Simulation summary

trigonal Sn$_3$Se$_2$Te (P$\bar{3}$m1)
functional: DFT (PBE)
bulk modulus: 47 GPa